Relaxed structures from a DFT study of the reaction Ge-H* + Ti(OiPr)4 → Ge-OiPr* + TiH(OiPr)3 (ligand's swap with surface hydrogen) on Ge(100)-(2×1), with one H on each dimer atom

They can include metastable forms and reference structures, such as a clean host or a free molecule. Learned potentials proposed many of the starting structures, and made any amorphous part.

A slab (C12Ge56H52O4Ti), relaxed in r2SCAN+rVV10 with the first 32 atoms held:
125
Lattice="11.3135 0 0 0 11.3135 0 0 0 30" pbc="T T F"
H 3.677 0.849 6.007
H 9.331 0.846 6
H 4.808 1.98 6.007
H 10.467 1.982 6
H 0.846 3.674 6
H 6.505 3.677 6.007
H 1.982 4.811 6
H 7.637 4.808 6.007
H 3.674 6.503 6
H 9.334 6.505 6.007
H 4.811 7.639 6
H 10.465 7.637 6.007
H 0.849 9.334 6.007
H 6.503 9.331 6
H 1.98 10.465 6.007
H 7.639 10.467 6
Ge 2.828 0 6.937
Ge 8.485 0 6.937
Ge 0 2.828 6.937
Ge 5.657 2.828 6.937
Ge 2.828 5.657 6.937
Ge 8.485 5.657 6.937
Ge 0 8.485 6.937
Ge 5.657 8.485 6.937
Ge 1.414 1.414 8.352
Ge 7.071 1.414 8.352
Ge 4.243 4.243 8.352
Ge 9.899 4.243 8.352
Ge 1.414 7.071 8.352
Ge 7.071 7.071 8.352
Ge 4.243 9.899 8.352
Ge 9.899 9.899 8.352
Ge 11.292 0.023 9.757
Ge 8.507 2.806 9.757
Ge 2.805 2.851 9.757
Ge 0.021 5.637 9.758
Ge 5.636 5.679 9.759
Ge 2.851 8.462 9.758
Ge 8.461 8.505 9.758
Ge 5.68 11.29 9.757
Ge 4.243 1.414 11.079
Ge 7.073 4.242 11.084
Ge 9.895 7.069 11.087
Ge 1.415 9.9 11.081
Ge 9.899 1.415 11.252
Ge 1.416 4.248 11.252
Ge 4.244 7.071 11.255
Ge 7.066 9.894 11.254
Ge 5.651 2.832 12.44
Ge 11.309 8.491 12.441
Ge 2.836 11.309 12.443
Ge 8.485 5.651 12.452
Ge 8.48 -0.001 12.704
Ge 0 2.836 12.708
Ge 2.832 5.659 12.716
Ge 5.656 8.479 12.723
Ge 1.503 1.342 13.982
Ge 6.987 1.497 13.986
Ge 4.335 4.167 14.009
Ge 9.821 4.322 14.014
Ge 7.149 6.975 14.012
Ge 1.324 7.155 13.993
Ge 9.969 9.819 13.999
Ge 4.159 9.979 14.017
Ge 0.522 10.806 15.234
Ge 5.13 0.538 15.257
Ge 3.36 2.301 15.256
Ge 7.955 3.345 15.258
Ge 6.2 5.113 15.284
Ge 10.786 6.194 15.266
Ge 9.014 7.946 15.251
Ge 2.268 9.028 15.253
H 5.516 0.175 16.702
H 2.976 2.67 16.701
H 8.325 2.91 16.684
H 5.831 5.474 16.726
H 11.202 5.839 16.701
H 8.616 8.328 16.679
H 2.589 8.666 16.713
H 0.175 11.212 16.678
H 4.858 8.407 17.184
H 8.182 10.507 17.684
H 10.38 9.376 17.81
H 9.897 4.195 17.942
H 9.451 0.368 18.074
H 4.235 6.223 18.181
O 6.455 7.7 18.2
C 5.131 8.193 18.228
O 8.621 5.722 18.329
C 8.91 10.806 18.441
C 9.87 9.667 18.741
H 5.793 10.201 18.664
C 9.454 4.682 18.822
C 4.197 7.13 18.785
H 3.167 7.493 18.799
H 7.817 3.28 18.942
C 5.064 9.479 19.034
H 4.069 9.925 18.964
H 11.135 6.007 19.127
Ti 7.934 7.226 19.109
O 9.155 8.543 19.202
H 8.37 11.087 19.349
H 0.213 10.877 19.41
C 8.612 3.668 19.579
C 10.574 5.251 19.68
H 4.493 6.881 19.807
C 10.919 10.045 19.772
H 9.227 2.83 19.916
H 11.264 4.462 19.988
H 0.262 9.197 19.974
H 5.279 9.271 20.085
H 8.156 4.142 20.452
H 10.163 5.716 20.58
H 10.438 10.341 20.707
O 7.542 6.872 20.834
H 7.174 9.331 21.785
H 9.001 7.694 22.012
C 7.96 7.349 22.103
C 7.09 8.524 22.515
H 6.045 8.213 22.572
H 8.527 5.376 22.773
C 7.896 6.203 23.098
H 6.869 5.841 23.183
H 7.394 8.907 23.491
H 8.233 6.53 24.083

A slab (C12Ge56H52O4Ti), relaxed in r2SCAN+rVV10 with the first 32 atoms held:
125
Lattice="11.3135 0 0 0 11.3135 0 0 0 30" pbc="T T F"
H 3.677 0.849 6.007
H 9.331 0.846 6
H 4.808 1.98 6.007
H 10.467 1.982 6
H 0.846 3.674 6
H 6.505 3.677 6.007
H 1.982 4.811 6
H 7.637 4.808 6.007
H 3.674 6.503 6
H 9.334 6.505 6.007
H 4.811 7.639 6
H 10.465 7.637 6.007
H 0.849 9.334 6.007
H 6.503 9.331 6
H 1.98 10.465 6.007
H 7.639 10.467 6
Ge 2.828 0 6.937
Ge 8.485 0 6.937
Ge 0 2.828 6.937
Ge 5.657 2.828 6.937
Ge 2.828 5.657 6.937
Ge 8.485 5.657 6.937
Ge 0 8.485 6.937
Ge 5.657 8.485 6.937
Ge 1.414 1.414 8.352
Ge 7.071 1.414 8.352
Ge 4.243 4.243 8.352
Ge 9.899 4.243 8.352
Ge 1.414 7.071 8.352
Ge 7.071 7.071 8.352
Ge 4.243 9.899 8.352
Ge 9.899 9.899 8.352
Ge 11.292 0.023 9.757
Ge 8.507 2.806 9.757
Ge 2.806 2.85 9.757
Ge 0.021 5.638 9.758
Ge 5.636 5.68 9.758
Ge 2.85 8.463 9.759
Ge 8.462 8.506 9.758
Ge 5.681 11.289 9.757
Ge 4.244 1.412 11.078
Ge 7.073 4.243 11.084
Ge 9.896 7.072 11.087
Ge 1.413 9.9 11.084
Ge 1.416 4.247 11.25
Ge 9.898 1.412 11.252
Ge 4.245 7.073 11.255
Ge 7.069 9.894 11.255
Ge 5.653 2.829 12.438
Ge 11.306 8.493 12.447
Ge 2.837 11.309 12.442
Ge 8.485 5.655 12.451
Ge -0.001 2.833 12.703
Ge 2.832 5.66 12.711
Ge 5.659 8.481 12.724
Ge 8.482 11.309 12.711
Ge 1.502 1.341 13.98
Ge 6.985 1.494 13.989
Ge 4.331 4.166 14
Ge 9.824 4.323 14.006
Ge 7.153 6.98 14.015
Ge 1.327 7.154 13.992
Ge 9.969 9.816 14.016
Ge 4.162 9.979 14.016
Ge 7.954 3.35 15.245
Ge 0.531 10.802 15.239
Ge 5.12 0.546 15.256
Ge 3.354 2.307 15.251
Ge 6.194 5.114 15.272
Ge 10.794 6.184 15.265
Ge 9.022 7.933 15.265
Ge 2.275 9.024 15.251
H 5.498 0.198 16.705
H 2.971 2.678 16.696
H 8.322 2.942 16.681
H 5.836 5.463 16.72
H 11.191 5.831 16.704
H 8.64 8.285 16.708
H 2.599 8.656 16.709
H 0.203 11.211 16.686
H 4.822 8.038 17.113
H 7.964 10.57 17.108
H 9.111 0.584 17.364
H 10.166 9.712 17.891
C 8.539 11.11 17.863
H 10.049 3.879 18.049
O 6.418 7.489 18.23
C 5.082 7.945 18.179
H 4.265 5.948 18.34
H 5.674 10.008 18.403
H 7.839 0.267 18.559
C 9.467 10.167 18.608
H 7.552 3.84 18.73
H 3.953 9.716 18.711
C 4.167 6.919 18.829
H 3.124 7.236 18.767
C 4.959 9.309 18.839
O 8.909 6.106 18.989
C 10.301 4.159 19.075
H 11.195 4.783 19.051
H 10.884 0.352 19.241
O 8.721 9.126 19.198
Ti 7.86 7.554 19.325
H 10.525 3.249 19.638
C 7.871 4.072 19.749
C 9.143 4.905 19.714
C 10.266 10.882 19.685
H 4.436 6.805 19.883
H 5.165 9.223 19.91
H 7.068 4.619 20.248
H 10.917 10.182 20.21
H 8.036 3.134 20.284
H 9.589 0.027 20.41
H 9.419 5.176 20.744
O 7.292 7.448 21.032
H 7.304 9.319 21.861
C 7.316 8.27 22.189
H 9.466 8.218 22.33
H 5.173 8.167 22.423
C 6.073 7.986 23.012
C 8.599 8.01 22.959
H 6.069 6.942 23.334
H 8.64 6.965 23.275
H 8.653 8.644 23.847
H 6.042 8.624 23.897

A slab (C12Ge56H52O4Ti), relaxed in r2SCAN+rVV10 with the first 32 atoms held:
125
Lattice="11.3135 0 0 0 11.3135 0 0 0 30" pbc="T T F"
H 3.677 0.849 6.007
H 9.331 0.846 6
H 4.808 1.98 6.007
H 10.467 1.982 6
H 0.846 3.674 6
H 6.505 3.677 6.007
H 1.982 4.811 6
H 7.637 4.808 6.007
H 3.674 6.503 6
H 9.334 6.505 6.007
H 4.811 7.639 6
H 10.465 7.637 6.007
H 0.849 9.334 6.007
H 6.503 9.331 6
H 1.98 10.465 6.007
H 7.639 10.467 6
Ge 2.828 0 6.937
Ge 8.485 0 6.937
Ge 0 2.828 6.937
Ge 5.657 2.828 6.937
Ge 2.828 5.657 6.937
Ge 8.485 5.657 6.937
Ge 0 8.485 6.937
Ge 5.657 8.485 6.937
Ge 1.414 1.414 8.352
Ge 7.071 1.414 8.352
Ge 4.243 4.243 8.352
Ge 9.899 4.243 8.352
Ge 1.414 7.071 8.352
Ge 7.071 7.071 8.352
Ge 4.243 9.899 8.352
Ge 9.899 9.899 8.352
Ge 11.291 0.02 9.758
Ge 8.508 2.802 9.757
Ge 2.806 2.853 9.757
Ge 0.022 5.637 9.759
Ge 5.633 5.679 9.757
Ge 2.847 8.463 9.759
Ge 8.465 8.507 9.759
Ge 5.681 11.292 9.757
Ge 4.244 1.416 11.079
Ge 7.067 4.237 11.077
Ge 9.903 7.074 11.089
Ge 1.411 9.898 11.088
Ge 9.899 1.41 11.255
Ge 1.414 4.245 11.255
Ge 4.239 7.07 11.252
Ge 7.074 9.9 11.254
Ge 2.831 0.004 12.438
Ge 5.654 2.829 12.446
Ge 8.483 5.648 12.432
Ge 11.312 8.49 12.461
Ge 0.001 2.826 12.709
Ge 2.826 5.66 12.719
Ge 5.655 8.486 12.705
Ge 8.488 11.31 12.721
Ge 1.496 1.328 13.995
Ge 6.987 1.496 14.003
Ge 4.322 4.16 14.007
Ge 9.816 4.323 13.992
Ge 7.153 6.983 13.98
Ge 1.334 7.156 14.018
Ge 9.98 9.819 14.03
Ge 4.158 9.981 13.992
Ge 5.123 0.528 15.258
Ge 3.356 2.294 15.261
Ge 7.952 3.363 15.255
Ge 6.188 5.132 15.253
Ge 10.775 6.182 15.254
Ge 9.007 7.934 15.252
Ge 2.303 9.029 15.265
Ge 0.541 10.789 15.272
H 5.501 0.148 16.702
H 2.98 2.666 16.707
H 8.325 2.984 16.701
H 5.816 5.522 16.694
H 11.124 5.795 16.694
H 8.593 8.241 16.694
H 2.717 8.693 16.704
H 0.21 11.184 16.715
H 2.463 6.213 16.898
H 8.864 10.576 17.177
H 8.771 5.617 17.649
C 2.503 5.845 17.925
H 1.789 5.024 18.024
H 3.505 5.454 18.111
H 10.306 0.974 18.265
C 9.066 10.511 18.259
O 10.175 9.646 18.422
H 8.588 1.271 18.582
O 0.921 7.527 18.603
H 7.582 8.967 18.577
C 8.847 5.623 18.75
C 9.419 0.586 18.767
H 10.784 4.677 18.756
H 2.93 7.75 18.806
H 6.978 10.619 18.804
H 9.429 3.543 18.858
C 2.179 6.953 18.914
H 7.01 4.517 18.998
H 6.808 6.277 19.019
C 7.834 9.958 18.957
O 9.36 6.875 19.143
C 9.793 4.518 19.185
C 7.454 5.456 19.334
Ti 10.658 8.112 19.27
H 9.611 0.559 19.842
H 8.021 9.873 20.032
H 9.881 4.514 20.275
C 2.202 6.444 20.347
H 7.505 5.453 20.425
H 0.57 10.878 20.37
H 1.446 5.665 20.478
H 3.181 6.021 20.583
H 1.885 9.709 20.562
O 10.881 8.455 21.029
H 1.989 7.247 21.052
C 1.137 10.295 21.1
H 1.656 10.984 21.769
C 0.202 9.386 21.884
H 9.857 10.757 21.944
H 0.792 8.802 22.605
C 10.454 10.166 22.642
H 9.789 9.485 23.173
H 10.913 10.844 23.364

A slab (C12Ge56H52O4Ti), relaxed in r2SCAN+rVV10 with the first 32 atoms held:
125
Lattice="11.3135 0 0 0 11.3135 0 0 0 30" pbc="T T F"
H 3.677 0.848 6.007
H 9.331 0.846 6
H 4.808 1.98 6.007
H 10.467 1.982 6
H 0.846 3.674 6
H 6.505 3.677 6.007
H 1.982 4.811 6
H 7.637 4.808 6.007
H 3.674 6.503 6
H 9.334 6.505 6.007
H 4.811 7.639 6
H 10.465 7.637 6.007
H 0.848 9.334 6.007
H 6.503 9.331 6
H 1.98 10.465 6.007
H 7.639 10.467 6
Ge 2.828 0 6.937
Ge 8.485 0 6.937
Ge 0 2.828 6.937
Ge 5.657 2.828 6.937
Ge 2.828 5.657 6.937
Ge 8.485 5.657 6.937
Ge 0 8.485 6.937
Ge 5.657 8.485 6.937
Ge 1.414 1.414 8.352
Ge 7.071 1.414 8.352
Ge 4.243 4.243 8.352
Ge 9.899 4.243 8.352
Ge 1.414 7.071 8.352
Ge 7.071 7.071 8.352
Ge 4.243 9.899 8.352
Ge 9.899 9.899 8.352
Ge 11.291 0.019 9.759
Ge 8.508 2.803 9.756
Ge 2.805 2.854 9.756
Ge 0.021 5.638 9.76
Ge 5.632 5.679 9.757
Ge 2.848 8.463 9.758
Ge 8.467 8.506 9.76
Ge 5.683 11.29 9.756
Ge 4.245 1.417 11.073
Ge 7.069 4.239 11.077
Ge 9.904 7.075 11.093
Ge 1.41 9.895 11.089
Ge 9.899 1.412 11.254
Ge 1.413 4.246 11.254
Ge 4.238 7.071 11.253
Ge 7.077 9.899 11.254
Ge 2.831 0.007 12.428
Ge 5.658 2.825 12.44
Ge 8.481 5.652 12.436
Ge 0.003 8.485 12.47
Ge -0.001 2.829 12.709
Ge 2.822 5.661 12.72
Ge 5.657 8.485 12.704
Ge 8.491 11.309 12.721
Ge 1.496 1.328 13.988
Ge 6.987 1.493 14.002
Ge 4.323 4.156 13.994
Ge 9.815 4.328 13.994
Ge 7.153 6.987 13.989
Ge 1.334 7.151 14.036
Ge 9.985 9.822 14.032
Ge 4.157 9.984 13.979
Ge 5.117 0.527 15.249
Ge 3.355 2.295 15.251
Ge 7.955 3.358 15.255
Ge 6.185 5.124 15.25
Ge 10.767 6.181 15.274
Ge 9.002 7.949 15.263
Ge 2.313 9.03 15.263
Ge 0.55 10.79 15.273
H 5.481 0.143 16.695
H 2.978 2.674 16.696
H 8.335 2.972 16.698
H 5.792 5.502 16.692
H 11.101 5.761 16.712
H 8.581 8.302 16.695
H 2.757 8.707 16.693
H 0.231 11.201 16.713
H 9.125 11.229 17.207
H 8.267 6.057 17.711
H 2.354 6.643 17.67
H 7.36 9.762 18.122
O 10.025 9.789 18.313
C 9.18 10.917 18.263
O 0.791 7.73 18.36
H 0.711 5.071 18.647
C 1.891 6.882 18.639
H 7.121 0.113 18.675
H 10.784 0.981 18.711
C 7.781 10.558 18.738
C 8.341 6.087 18.81
H 9.699 4.408 18.868
H 9.163 1.628 19.022
H 7.991 3.974 19.04
H 6.731 7.518 18.998
H 3.216 8.546 19.015
C 9.787 0.733 19.079
H 6.219 5.825 19.106
O 9.332 7.029 19.146
Ti 10.586 8.305 19.173
C 8.749 4.712 19.309
C 1.427 5.587 19.288
C 7.004 6.533 19.379
H 2.276 4.922 19.462
C 2.899 7.623 19.503
H 3.781 7.004 19.685
H 7.811 10.217 19.776
H 9.873 0.431 20.126
H 0.946 5.794 20.247
H 8.856 4.721 20.396
H 7.062 6.583 20.47
H 2.444 7.88 20.463
O 10.939 8.675 20.901
H 8.418 8.422 21.758
H 10.014 6.424 21.998
H 9.02 10.055 22.1
C 10.513 8.501 22.236
C 9.088 9.006 22.394
H 0.371 6.71 22.52
C 10.652 7.042 22.635
H 11.181 9.11 22.862
H 8.755 8.914 23.429
H 10.355 6.894 23.676

A slab (C3Ge56H30O), relaxed in r2SCAN+rVV10 with the first 32 atoms held:
90
Lattice="11.3135 0 0 0 11.3135 0 0 0 30" pbc="T T F"
H 3.677 0.849 6.007
H 9.331 0.846 6
H 4.808 1.98 6.007
H 10.467 1.982 6
H 0.846 3.674 6
H 6.505 3.677 6.007
H 1.982 4.811 6
H 7.637 4.808 6.007
H 3.674 6.503 6
H 9.334 6.505 6.007
H 4.811 7.639 6
H 10.465 7.637 6.007
H 0.849 9.334 6.007
H 6.503 9.331 6
H 1.98 10.465 6.007
H 7.639 10.467 6
Ge 2.828 0 6.937
Ge 8.485 0 6.937
Ge 0 2.828 6.937
Ge 5.657 2.828 6.937
Ge 2.828 5.657 6.937
Ge 8.485 5.657 6.937
Ge 0 8.485 6.937
Ge 5.657 8.485 6.937
Ge 1.414 1.414 8.352
Ge 7.071 1.414 8.352
Ge 4.243 4.243 8.352
Ge 9.899 4.243 8.352
Ge 1.414 7.071 8.352
Ge 7.071 7.071 8.352
Ge 4.243 9.899 8.352
Ge 9.899 9.899 8.352
Ge 11.292 0.021 9.758
Ge 2.806 2.85 9.758
Ge 8.506 2.809 9.754
Ge 0.022 5.634 9.759
Ge 5.635 5.681 9.758
Ge 2.848 8.465 9.756
Ge 8.463 8.506 9.759
Ge 5.679 11.29 9.758
Ge 4.242 1.411 11.083
Ge 7.074 4.245 11.082
Ge 9.9 7.071 11.086
Ge 1.413 9.897 11.087
Ge 9.897 1.417 11.246
Ge 4.241 7.076 11.25
Ge 1.415 4.243 11.254
Ge 7.07 9.897 11.255
Ge 5.659 2.828 12.439
Ge 2.831 11.309 12.448
Ge 8.487 5.657 12.451
Ge 11.311 8.485 12.452
Ge 8.486 0.003 12.706
Ge 11.312 2.824 12.708
Ge 2.832 5.661 12.709
Ge 5.654 8.485 12.716
Ge 1.491 1.328 13.996
Ge 6.989 1.497 13.997
Ge 4.326 4.162 13.991
Ge 9.821 4.317 14.003
Ge 7.141 6.983 14.008
Ge 1.339 7.152 14.006
Ge 9.978 9.829 14.005
Ge 4.162 9.981 14.016
Ge 3.348 2.309 15.245
Ge 9.049 7.921 15.248
Ge 5.115 0.553 15.256
Ge 7.956 3.353 15.26
Ge 6.187 5.11 15.261
Ge 10.812 6.157 15.273
Ge 2.295 9.017 15.271
Ge 0.532 10.784 15.265
H 7.548 9.953 16.255
H 5.48 0.224 16.712
H 2.977 2.686 16.69
H 8.331 2.97 16.703
H 5.802 5.473 16.703
H 11.178 5.792 16.72
H 6.01 8.066 16.679
H 2.671 8.64 16.714
H 0.161 11.171 16.706
O 8.69 8.352 16.949
C 7.682 9.351 17.173
C 6.367 8.673 17.514
H 5.596 9.409 17.751
H 9.119 10.729 17.996
C 8.174 10.263 18.278
H 6.505 8.019 18.377
H 7.443 11.047 18.484
H 8.333 9.684 19.191

A slab (C3Ge56H30O), relaxed in r2SCAN+rVV10 with the first 32 atoms held:
90
Lattice="11.3135 0 0 0 11.3135 0 0 0 30" pbc="T T F"
H 3.677 0.849 6.007
H 9.331 0.846 6
H 4.808 1.98 6.007
H 10.467 1.982 6
H 0.846 3.674 6
H 6.505 3.677 6.007
H 1.982 4.811 6
H 7.637 4.808 6.007
H 3.674 6.503 6
H 9.334 6.505 6.007
H 4.811 7.639 6
H 10.465 7.637 6.007
H 0.849 9.334 6.007
H 6.503 9.331 6
H 1.98 10.465 6.007
H 7.639 10.467 6
Ge 2.828 0 6.937
Ge 8.485 0 6.937
Ge 0 2.828 6.937
Ge 5.657 2.828 6.937
Ge 2.828 5.657 6.937
Ge 8.485 5.657 6.937
Ge 0 8.485 6.937
Ge 5.657 8.485 6.937
Ge 1.414 1.414 8.352
Ge 7.071 1.414 8.352
Ge 4.243 4.243 8.352
Ge 9.899 4.243 8.352
Ge 1.414 7.071 8.352
Ge 7.071 7.071 8.352
Ge 4.243 9.899 8.352
Ge 9.899 9.899 8.352
Ge 11.29 0.021 9.757
Ge 8.505 2.809 9.756
Ge 2.806 2.851 9.757
Ge 0.021 5.636 9.759
Ge 5.636 5.681 9.758
Ge 2.848 8.465 9.757
Ge 8.464 8.506 9.759
Ge 5.682 11.288 9.758
Ge 4.244 1.412 11.077
Ge 7.074 4.248 11.085
Ge 9.899 7.071 11.089
Ge 1.408 9.896 11.085
Ge 9.893 1.412 11.249
Ge 4.244 7.077 11.249
Ge 1.414 4.243 11.252
Ge 7.074 9.896 11.258
Ge 5.659 2.827 12.436
Ge 2.829 11.312 12.437
Ge 8.486 5.661 12.457
Ge 11.309 8.485 12.458
Ge 11.308 2.824 12.703
Ge 2.833 5.663 12.703
Ge 5.658 8.484 12.719
Ge 8.486 11.312 12.719
Ge 1.492 1.331 13.984
Ge 6.984 1.497 14.001
Ge 4.326 4.165 13.984
Ge 9.822 4.315 14.002
Ge 7.146 6.987 14.024
Ge 1.342 7.149 14.003
Ge 9.984 9.825 14.025
Ge 4.159 9.987 14.001
Ge 5.098 0.559 15.249
Ge 3.34 2.317 15.235
Ge 7.956 3.352 15.261
Ge 6.184 5.108 15.261
Ge 10.814 6.156 15.264
Ge 9.05 7.92 15.285
Ge 2.305 9.015 15.263
Ge 0.549 10.787 15.262
H 6.258 8.897 16.263
H 8.08 10.715 16.27
H 5.438 0.219 16.707
H 2.965 2.692 16.679
H 8.33 2.969 16.704
H 5.786 5.454 16.704
H 11.181 5.789 16.71
H 2.687 8.642 16.706
H 0.202 11.185 16.705
O 8.822 8.149 17.051
C 6.465 8.718 17.324
C 8.252 10.504 17.332
H 6.26 7.671 17.545
H 9.298 10.708 17.56
C 7.905 9.063 17.66
H 5.775 9.339 17.899
H 7.627 11.192 17.906
H 8.057 8.905 18.734

A slab (C3Ge56H30O), relaxed in r2SCAN+rVV10 with the first 32 atoms held:
90
Lattice="11.3135 0 0 0 11.3135 0 0 0 30" pbc="T T F"
H 3.677 0.849 6.007
H 9.331 0.846 6
H 4.808 1.98 6.007
H 10.467 1.982 6
H 0.846 3.674 6
H 6.505 3.677 6.007
H 1.982 4.811 6
H 7.637 4.808 6.007
H 3.674 6.503 6
H 9.334 6.505 6.007
H 4.811 7.639 6
H 10.465 7.637 6.007
H 0.849 9.334 6.007
H 6.503 9.331 6
H 1.98 10.465 6.007
H 7.639 10.467 6
Ge 2.828 0 6.937
Ge 8.485 0 6.937
Ge 0 2.828 6.937
Ge 5.657 2.828 6.937
Ge 2.828 5.657 6.937
Ge 8.485 5.657 6.937
Ge 0 8.485 6.937
Ge 5.657 8.485 6.937
Ge 1.414 1.414 8.352
Ge 7.071 1.414 8.352
Ge 4.243 4.243 8.352
Ge 9.899 4.243 8.352
Ge 1.414 7.071 8.352
Ge 7.071 7.071 8.352
Ge 4.243 9.899 8.352
Ge 9.899 9.899 8.352
Ge 11.291 0.022 9.758
Ge 8.506 2.811 9.756
Ge 2.806 2.85 9.758
Ge 0.021 5.634 9.759
Ge 5.635 5.68 9.758
Ge 2.85 8.464 9.754
Ge 8.463 8.506 9.759
Ge 5.68 11.289 9.757
Ge 4.243 1.411 11.08
Ge 7.074 4.248 11.087
Ge 9.899 7.071 11.087
Ge 1.416 9.898 11.082
Ge 9.899 1.419 11.247
Ge 4.239 7.072 11.25
Ge 1.413 4.242 11.255
Ge 7.07 9.896 11.255
Ge 5.66 2.824 12.437
Ge 0.007 8.481 12.446
Ge 2.83 11.312 12.445
Ge 8.488 5.661 12.458
Ge 8.485 0.008 12.703
Ge 11.312 2.825 12.714
Ge 2.827 5.659 12.711
Ge 5.649 8.483 12.713
Ge 1.496 1.329 14.001
Ge 6.988 1.494 14
Ge 4.322 4.153 13.986
Ge 9.822 4.322 14.012
Ge 7.135 6.988 14.013
Ge 1.334 7.149 14.012
Ge 9.998 9.845 13.984
Ge 4.159 9.98 14.006
Ge 9.027 7.988 15.228
Ge 5.124 0.534 15.26
Ge 3.36 2.297 15.251
Ge 7.952 3.355 15.261
Ge 6.177 5.108 15.255
Ge 10.783 6.183 15.271
Ge 2.297 9.017 15.269
Ge 0.537 10.786 15.27
H 6.044 8.293 16.568
H 5.498 0.174 16.707
H 2.985 2.683 16.693
H 8.321 2.98 16.707
H 5.773 5.464 16.695
H 11.153 5.821 16.721
H 2.681 8.642 16.711
H 0.147 11.167 16.706
O 8.681 8.591 16.879
H 7.835 6.773 17.439
C 6.393 8.36 17.602
C 7.812 7.835 17.733
H 6.361 9.409 17.903
H 5.702 7.792 18.229
C 8.343 7.961 19.148
H 9.356 7.563 19.214
H 8.367 9.014 19.436
H 7.705 7.422 19.85

A slab (C3Ge56H30O), relaxed in r2SCAN+rVV10 with the first 32 atoms held:
90
Lattice="11.3135 0 0 0 11.3135 0 0 0 30" pbc="T T F"
H 3.677 0.848 6.007
H 9.331 0.846 6
H 4.808 1.98 6.007
H 10.467 1.982 6
H 0.846 3.674 6
H 6.505 3.677 6.007
H 1.982 4.811 6
H 7.637 4.808 6.007
H 3.674 6.503 6
H 9.334 6.505 6.007
H 4.811 7.639 6
H 10.465 7.637 6.007
H 0.848 9.334 6.007
H 6.503 9.331 6
H 1.98 10.465 6.007
H 7.639 10.467 6
Ge 2.828 0 6.937
Ge 8.485 0 6.937
Ge 0 2.828 6.937
Ge 5.657 2.828 6.937
Ge 2.828 5.657 6.937
Ge 8.485 5.657 6.937
Ge 0 8.485 6.937
Ge 5.657 8.485 6.937
Ge 1.414 1.414 8.352
Ge 7.071 1.414 8.352
Ge 4.243 4.243 8.352
Ge 9.899 4.243 8.352
Ge 1.414 7.071 8.352
Ge 7.071 7.071 8.352
Ge 4.243 9.899 8.352
Ge 9.899 9.899 8.352
Ge 11.29 0.021 9.758
Ge 8.506 2.808 9.756
Ge 2.807 2.85 9.758
Ge 0.022 5.635 9.759
Ge 5.636 5.679 9.759
Ge 2.848 8.464 9.755
Ge 8.464 8.507 9.759
Ge 5.68 11.29 9.758
Ge 4.245 1.413 11.082
Ge 7.074 4.244 11.085
Ge 9.9 7.071 11.087
Ge 1.411 9.896 11.085
Ge 9.895 1.416 11.249
Ge 4.24 7.075 11.248
Ge 1.414 4.242 11.254
Ge 7.073 9.899 11.255
Ge 5.66 2.826 12.445
Ge 2.83 11.311 12.441
Ge 8.486 5.658 12.452
Ge 11.311 8.485 12.454
Ge 8.486 0.003 12.714
Ge 11.31 2.824 12.708
Ge 2.832 5.66 12.708
Ge 5.654 8.485 12.709
Ge 1.494 1.33 13.992
Ge 6.989 1.496 14.009
Ge 4.328 4.164 13.993
Ge 9.82 4.318 14.005
Ge 7.14 6.989 14.005
Ge 1.34 7.151 14.005
Ge 9.984 9.832 14.012
Ge 4.161 9.981 14.003
Ge 3.347 2.31 15.245
Ge 9.051 7.917 15.246
Ge 5.106 0.547 15.254
Ge 7.955 3.358 15.267
Ge 6.186 5.119 15.263
Ge 10.816 6.155 15.276
Ge 2.303 9.015 15.265
Ge 0.545 10.785 15.263
H 7.195 9.617 16.14
H 5.447 0.195 16.71
H 2.972 2.683 16.689
H 8.332 2.981 16.71
H 5.798 5.483 16.705
H 11.184 5.788 16.721
H 2.684 8.64 16.708
H 0.186 11.174 16.707
O 8.618 8.315 16.937
C 7.615 9.328 17.121
H 9.042 10.948 17.096
H 6.052 7.884 17.469
C 8.263 10.547 17.748
H 7.526 0.02 17.927
C 6.501 8.746 17.967
H 5.721 9.489 18.146
H 8.721 10.273 18.7
H 6.899 8.418 18.929
